First-principles data

1. isolated Fe adatom on Rh(100): transition-state theory on r²SCAN+rVV10 (remark: this method missed its lab check on barriers; the program warned about an electronic state) per-path rate constant for hopping in the lowest-barrier direction at 25 °C 0.00065 s⁻¹, per-path rate constant for hopping in the lowest-barrier direction at 100 °C 0.96 s⁻¹, per-path rate constant for hopping in the lowest-barrier direction at 250 °C 3900 s⁻¹, per-path rate constant for hopping in the lowest-barrier direction at 400 °C 390000 s⁻¹
2. isolated Cr adatom on a 1T-PtSe₂ monolayer: transition-state theory on rev-vdW-DF2 with r²SCAN+rVV10's prefactor (remark: the same calculation in r2SCAN+rVV10 missed its lab check on barriers; a closer site of lower spin may have been missed) per-path rate constant for hopping in the lowest-barrier direction at 25 °C 8.5e+07 s⁻¹, per-path rate constant for hopping in the lowest-barrier direction at 100 °C 7.2e+08 s⁻¹, per-path rate constant for hopping in the lowest-barrier direction at 250 °C 8.3e+09 s⁻¹, per-path rate constant for hopping in the lowest-barrier direction at 400 °C 3.2e+10 s⁻¹
3. single adatom of Co on Cu(100) with one quarter of its top-layer sites taken by Ag: transition-state theory on PBEsol with r²SCAN+rVV10's prefactor (remark: not checked against measurements; the added element's arrangement is assumed) per-path rate constant for hopping in the lowest-barrier direction at 25 °C 0.58 s⁻¹, per-path rate constant for hopping in the lowest-barrier direction at 100 °C 260 s⁻¹, per-path rate constant for hopping in the lowest-barrier direction at 250 °C 280000 s⁻¹, per-path rate constant for hopping in the lowest-barrier direction at 400 °C 1.4e+07 s⁻¹
4. isolated Mn adatom on Pt(111): transition-state theory on r²SCAN+rVV10 (remark: this method missed its lab check on barriers; only a scale, as the barrier is under 3 kT) per-path rate constant for hopping in the lowest-barrier direction at 400 °C 1.7e+11 s⁻¹
5. a single Zn adatom on bare AlN(10-10): transition-state theory on rev-vdW-DF2 with r²SCAN+rVV10's prefactor (remark: the same calculation in r2SCAN+rVV10 missed its lab check on barriers) per-path rate constant for hopping in the lowest-barrier direction at 25 °C 2.7e+07 s⁻¹, per-path rate constant for hopping in the lowest-barrier direction at 100 °C 3.2e+08 s⁻¹, per-path rate constant for hopping in the lowest-barrier direction at 250 °C 5.3e+09 s⁻¹, per-path rate constant for hopping in the lowest-barrier direction at 400 °C 2.5e+10 s⁻¹
6. single Ni adatom on bare CoSi2(111), ending in a Si-Co-Si trilayer: transition-state theory on rev-vdW-DF2 with r²SCAN+rVV10's prefactor (remark: the same calculation in r2SCAN+rVV10 missed its lab check on barriers) per-path rate constant for hopping in the lowest-barrier direction at 25 °C 1.8e-15 s⁻¹, per-path rate constant for hopping in the lowest-barrier direction at 100 °C 7.1e-10 s⁻¹, per-path rate constant for hopping in the lowest-barrier direction at 250 °C 0.0017 s⁻¹, per-path rate constant for hopping in the lowest-barrier direction at 400 °C 5.9 s⁻¹
7. isolated P adatom on Mg(0001): transition-state theory on RPBE with r²SCAN+rVV10's prefactor (remark: the same calculation in r2SCAN+rVV10 missed its lab check on barriers) per-path rate constant for hopping in the lowest-barrier direction at 25 °C 5.9e+09 s⁻¹, per-path rate constant for hopping in the lowest-barrier direction at 100 °C 2.3e+10 s⁻¹, per-path rate constant for hopping in the lowest-barrier direction at 250 °C 1.1e+11 s⁻¹, per-path rate constant for hopping in the lowest-barrier direction at 400 °C 2.6e+11 s⁻¹
8. a single Mg adatom on Ir(100): transition-state theory on RPBE with r²SCAN+rVV10's prefactor (remark: the same calculation in r2SCAN+rVV10 missed its lab check on barriers) per-path rate constant for hopping in the lowest-barrier direction at 25 °C 410 s⁻¹, per-path rate constant for hopping in the lowest-barrier direction at 100 °C 44000 s⁻¹, per-path rate constant for hopping in the lowest-barrier direction at 250 °C 9e+06 s⁻¹, per-path rate constant for hopping in the lowest-barrier direction at 400 °C 1.7e+08 s⁻¹